Calculated properties

[optB88-vdW] O4ScTa (P2/m), neutral V_{Sc} center, 24-atom supercell, referenced to the pure elements (remark: doubtful: it includes the strain energy of another functional's geometry): defect formation energy = 13.54 eV
[HSE] I4Sr (P-1), neutral V_{Sr} center, Sr-rich limit, 30-atom supercell (remark: doubtful: it includes the strain energy of another functional's geometry): defect formation energy = 7.41 eV
[HSE] Rh2Ta3V3 (R32), neutral Vac_{Ta} center, 32-atom supercell, referenced to the pure elements (remark: doubtful: it includes the strain energy of another functional's geometry): defect formation energy = 4.32 eV
[GGA-PBEsol] In3N8Sc3Y2 (P-4m2), neutral Y_{In} center (site 1 of 3), 32-atom supercell, referenced to the pure elements: defect formation energy = -4.24 eV
[MACE-MPA-0+D3(BJ) (machine-learned potential)] Cd5S7TeZn3 (Cm), neutral V_{S} center (site 5 of 5), 32-atom supercell, referenced to the pure elements: defect formation energy = 2.89 eV
[r²SCAN] Au8In3La3 (P-1), neutral Au_{La} center (17-fold site), 28-atom supercell, referenced to the pure elements (remark: doubtful: it includes the strain energy of another functional's geometry): defect formation energy = 3.36 eV
[SOGGA11] CaZn (Cmcm), neutral H_{i} center, Ca-rich limit, 24-atom supercell (remark: doubtful: it includes the strain energy of another functional's geometry): defect formation energy = 0.00 eV
[r²SCAN] Co2PtCu12Al (C2/m), neutral Pt-on-Co antisite, 32-atom cell, from the pure elements (remark: doubtful): defect formation energy = -0.99 eV
[GGA-PBEsol] Al2Mg6Sr (P4/mmm), neutral Sr_{Mg} center (site 1 of 3), 72-atom supercell, referenced to the pure elements: defect formation energy = 0.73 eV
[PET-OMat-S (machine-learned potential)] Al4GaN6Sc (P3m1), neutral V_{Al} center (site 4 of 4), 36-atom supercell, referenced to the pure elements: defect formation energy = 8.58 eV
[HSE] GeSn (Cm), neutral H_{i} center, Ge-rich limit, 36-atom supercell (remark: doubtful: it includes the strain energy of another functional's geometry): defect formation energy = 1.40 eV
[PET-MAD-S 1.6 (machine-learned potential)] Al2PtRh (Cmmm), neutral Al_{Pt} center, 32-atom supercell, referenced to the pure elements: defect formation energy = 2.10 eV
[r²SCAN] Co5GaNi2 (Amm2), neutral Ni_{Co} center (site 1 of 3), 32-atom supercell, referenced to the pure elements: defect formation energy = 0.00 eV
[GGA-PBEsol] Au14GeMn (Amm2), neutral Mn_{i} center, 32-atom supercell, referenced to the pure elements: defect formation energy = 2.01 eV
[r²SCAN] SrPbTi2O6 (C2/m), neutral O vacancy (site 6 of 6), 40-atom cell, from the pure elements: defect formation energy = 4.35 eV
[PET-OMat-S (machine-learned potential)] Cu4InYb (F-43m), neutral In_{Yb} center, 24-atom supercell, referenced to the pure elements: defect formation energy = 1.82 eV